Calculated properties

compound & space group & case & method & average nearest-neighbor distance ⟨dNN⟩ [Å] & film thickness measured between the outermost atomic centers [Å] & smallest interatomic separation [Å] \\
\hline
(101) CuSr2 surface & I4/mcm & 7.7 Å film & DFT (r2SCAN) & 2.910 & 6.067 & 2.572 \\